Simulation summary

crystal & symmetry & case & theory & remark & result \\
\hline
CsBaAs & P4/nmm & - & PET-OMat-S+D3(BJ) (machine-learned potential) & - & bulk elastic modulus 17 GPa \\
Nb2MoZn & P4/mmm & - & AM05 & - & DOS near EF (about ±0.2 eV) 0.500 states/eV per atom \\
SnAs2O6F2 & P-3m1 & - & optB86b-vdW & - & conduction-band effective mass 0.43 m0 \\
HfSSe & P3m1 & (0001) biaxial strain, ε∥ = -2.4%, ε⊥ = 0 & r2SCAN+D3(BJ) & without LO-TO splitting & highest optical phonon frequency at Γ 340 1/cm \\
Sn2SiGe2 & R3m & - & BEEF-vdW & - & DOS near EF (about ±0.4 eV) 0.081 states/eV per atom; alloy formation enthalpy from the R3m parent compounds Sn2Si3 and Sn2Ge3 9.151 meV atom⁻¹ \\
RbK2InCl4 & P2/m & under biaxial strain of -0.75% in the (001) plane & HSE06 & - & computed band gap 4.31 eV \\
Mg3Zr4Al & P4/mmm & - & rSCAN & - & computed band gap 0.00 eV \\
TiRh2 & Cmmm & -0.5% biaxial strain in the (001) plane & r2SCAN & - & lattice parameter along the a axis 3.824 angstrom; b 11.86 angstrom; c 3.746 angstrom; ρ 9.917 g cm⁻³; average distance from each atom to its closest neighbor 2.637 angstrom; shortest Rh nearest-neighbour distance 2.607 angstrom \\
SiC & I2_12_12_1 & under biaxial strain of +0.5% in the (001) plane & r2SCAN & - & longest Si bond length in the first coordination shell 2.226 angstrom; (001) out-of-plane strain -0.391 % \\
Ca2Al2Se5 & P-3m1 & - & rev-vdW-DF2 & - & enthalpy of formation -1.35 eV/atom \\
η-AuSn4 & Ccce & +3% uniaxial strain along [100], other dimensions held & MACE-MPA-0 (machine-learned potential) & - & lowest optical phonon frequency at Γ (imaginary shown as negative) 12.24 1/cm \\
YHfN & P-6m2 & - & PBEsol & - & lowest optical phonon frequency at Γ (imaginary shown as negative) 51.44 1/cm \\